Calculated properties

We ran DFT (r2SCAN) on Li impurity at the Σ9 (114)[11̄0] symmetric tilt grain boundary in body-centered cubic Mo (Mo-site substitution at the site of greatest compression, GB area per solute 0.84 nm²) (remark: this method missed its lab check) and found that its E_seg vs. substitutional solute in bulk Mo (E_seg < 0: segregation favored) is -0.42 eV.